Computed values

Task: estimate the GGA-PBEsol result for Bi substituting for Sb (BiSb) (next to 4 Ga) in trigonal Ga₅AlAs₄Sb₂ [P3m1] (1 in 8).
Answer: calculated gap between filled and empty levels 0.000 eV

Task: estimate the HSE result for monoclinic In₈P₂SnAs₅ [P2] (far pair).
Answer: calculated gap between filled and empty levels 0.000 eV

Q: What does GGA-PBEsol give for N substituting for O (NO) (site 1 of 6) in monoclinic CoI₂O₆ [P2₁] (1 in 24)?
A: The calculated gap between filled and empty levels is 0.000 eV.

Q: What does HSE give for Re substituting for Sb (ReSb) (site 2 of 3) in trigonal SbTe [P3̄m1] (1 in 18)?
A: The calculated gap between filled and empty levels is 0.000 eV.

Q: What does HSE give for Bi substituting for Te in MgY2Te4 [I41/amd] (1 in 16) (remark: doubtful: a missing or small moment may come from starting with too little spin, or none)?
A: The calculated gap between filled and empty levels is 0.000 eV.

Q: What does GGA-PBEsol give for neutral antisite Si on the Sn sublattice (SiSn) (next to 2 Si and 2 Sn) in monoclinic SnSi₂ [P2/m] (24-atom cell)?
A: The calculated gap between filled and empty levels is 0.000 eV.

Q: What does HSE give for trigonal In₈Ga₈SiP₁₁Sb₄ [P3m1]?
A: The calculated gap between filled and empty levels is 0.000 eV.

Q: What does r²SCAN give for S substituting for P (site 1 of 5) in Al3B5P5As3 [P3m1] (1 in 15)?
A: The calculated gap between filled and empty levels is 0.000 eV.

Q: What does PBEsol+D3(BJ) give for Te substituting for As (TeAs) in tetragonal BaGe₂As₂ [P4₂mc] (1 in 16)?
A: The calculated gap between filled and empty levels is 0.000 eV.

Q: What does HSE give for a neutral Se vacancy (VSe) (site 2 of 2) in orthorhombic Pb₈SSe₆Te [Cmmm] (32-atom cell)?
A: The calculated gap between filled and empty levels is 0.000 eV.

Task: estimate the r²SCAN result for trigonal TiIrP [P31m].
Answer: calculated gap between filled and empty levels 0.000 eV

Task: estimate the DSH result for Zr substituting for Mg in wolframite-type MgMoO4 [P2/c] (1 in 4).
Answer: calculated gap between filled and empty levels 2.176 eV, net spin moment of the cell 2 μB and largest spin moment on one atom 0.608 μB

Task: estimate the HSE result for Ir substituting for Co (IrCo) (3-fold site) in triclinic Rb₅Co₂O₄ [P1̄] (1 in 8).
Answer: calculated gap between filled and empty levels 1.949 eV, net spin moment of the cell 18 μB and largest spin moment on one atom 2.558 μB

Task: estimate the HSE result for Sb substituting for Co (SbCo) in B20 CoSi [P2₁3] (6.25% Sb).
Answer: calculated gap between filled and empty levels 0.000 eV

Q: What does GGA-PBEsol give for neutral antisite Ir on the In sublattice (IrIn) (7-fold site) in cubic Ir₃In₇ [Im3̄m] (40-atom cell)?
A: The calculated gap between filled and empty levels is 0.000 eV.

Task: estimate the GGA-PBEsol result for Se substituting for S (SeS) in stannite Ag₂ZnSnS₄ (1 in 16).
Answer: calculated gap between filled and empty levels 0.070 eV

Q: What does optB88-vdW give for a neutral Te vacancy (VTe) (next to 3 Mo) in orthorhombic WMoSe₂Te₂ [Pmm2] (24-atom cell)?
A: The calculated gap between filled and empty levels is 0.000 eV.

Task: estimate the BEEF-vdW result for a neutral Sn vacancy (VSn) in orthorhombic ordered Si₀.₅Ge₀.₃₇₅Sn₀.₁₂₅ [Cmm2] (32-atom cell).
Answer: calculated gap between filled and empty levels 0.000 eV

Q: What does HSE give for Ge substituting for Sb (GeSb) in cubic Th₃Sb₄ [I4̄3d] (1 in 16)?
A: The calculated gap between filled and empty levels is 0.000 eV.

Q: What does vdW-DF-cx give for a neutral In vacancy (VIn) (site 5 of 5) in orthorhombic In₈N₃As₅ [Pmm2] (32-atom cell)?
A: The calculated gap between filled and empty levels is 0.000 eV.

Q: What does GGA-PBEsol give for Pt substituting for Ga (3-fold site) in FeGa3 [P42/mnm] (4.17% Pt) (remark: doubtful: the moment doesn't fit the electron count, so bands are partly filled on this k-mesh)?
A: The calculated gap between filled and empty levels is 0.000 eV.

Q: What does optB88-vdW give for tetragonal Cd₂Hg₂SeTe₃ [P4̄m2]?
A: The calculated gap between filled and empty levels is 0.000 eV.

Task: estimate the GGA-PBEsol result for Cd substituting for Cu (CdCu) (site 1 of 2) in monoclinic Cu₂NiSnO₄ [P2/m] (1 in 8) (remark: doubtful: the moment doesn't fit the electron count, so bands are partly filled on this k-mesh).
Answer: calculated gap between filled and empty levels 0.000 eV

Q: What does HSE give for Nb substituting for Ge in kesterite Cu2ZnGeS4 [I-4] (1 in 4)?
A: The calculated gap between filled and empty levels is 0.821 eV, the net spin moment of the cell is 1 μB and the largest spin moment on one atom is 0.740 μB.